Simulation summary

## HfZrS₂Se₂ (Cm, no. 8)
SCAN+rVV10 results
remark: doubtful: it includes the strain energy of another functional's geometry
ΔH_f: -1.66 eV per atom